DFT results

| Formula | Symmetry | Theory | Spectral extent of optical hyperbolicity [eV] | Average interband ε₂ between 800 and 2500 nm |
|---|---|---|---|---|
| Sr2Au7In2 | C2/m, No. 12 | r2SCAN | 0.00 | 43 |
| PdPtAu4 | Amm2, No. 38 | r2SCAN | 0.00 | 26 |
| EuRh2P2 | I4/mmm, No. 139 | r2SCAN | 0.00 | 37 |
| AgInGa2 | C2/m, No. 12 | r2SCAN | 0.00 | 52 |